Calculated properties

Calculations on the K$_{4}$PbO$_{4}$(101) surface (space group P-1) with r2SCAN yield a valence band maximum below the vacuum level of 3.60 eV. With r2SCAN, we obtain for the La$_{3}$ScO$_{6}$(21-34) surface (space group R-3) a valence band maximum below the vacuum level of 4.29 eV. Calculations on the K$_{2}$CuTiO$_{4}$(112) surface (space group P-4n2) with r2SCAN+rVV10 yield a valence band maximum below the vacuum level of 4.46 eV. Calculations on the NaGdCr$_{4}$S$_{8}$(010) surface (space group Pmn2$_{1}$) with r2SCAN yield a valence band maximum below the vacuum level of 4.70 eV. With r2SCAN+D4, we obtain for the WO$_{2}$I$_{2}$(110) surface (space group I4/m) a valence band maximum below the vacuum level of 5.80 eV. With r2SCAN+rVV10, we obtain for the K$_{3}$TlAt$_{4}$(21-30) surface (space group P6$_{3}$/mmc) a valence band maximum below the vacuum level of 5.25 eV. With r2SCAN+D4, we obtain for the TeO$_{2}$(010) surface (space group Pbcn) a valence band maximum below the vacuum level of 6.57 eV. With r2SCAN, we obtain for the Sr$_{3}$Sc$_{2}$O$_{6}$(111) surface (space group Cmce) a valence band maximum below the vacuum level of 4.65 eV. Calculations on the ordered In$_{0.5}$Ga$_{0.5}$Sb$_{0.5}$As$_{0.5}$(11-20) surface (space group P3m1) with r2SCAN+rVV10 yield a valence band maximum below the vacuum level of 4.64 eV. With r2SCAN, we obtain for the beta-B$_{2}$O$_{3}$(010) surface (space group Cmc2$_{1}$) a valence band maximum below the vacuum level of 8.26 eV. Calculations on the K$_{5}$NaHg$_{3}$PbSn$_{2}$(010) surface (space group Amm2) with r2SCAN+rVV10 yield a valence band maximum below the vacuum level of 2.10 eV. Calculations on the VBN$_{2}$(11-20) surface (space group R3m) with r2SCAN yield a valence band maximum below the vacuum level of 3.83 eV. With r2SCAN, we obtain for the Al$_{2}$O$_{3}$(0001) surface (space group R-3m) a valence band maximum below the vacuum level of 5.75 eV. With r2SCAN+U+rVV10, we obtain for the CdMnGeO$_{4}$(001) surface (space group Imma) a valence band maximum below the vacuum level of 5.74 eV. With r2SCAN, we obtain for the (111) surface of KNa2Sb (space group Fm-3m) a valence band maximum below the vacuum level of 2.16 eV. Calculations on the PtThO(001) surface (space group P4/nmm) with r2SCAN yield a valence band maximum below the vacuum level of 5.02 eV.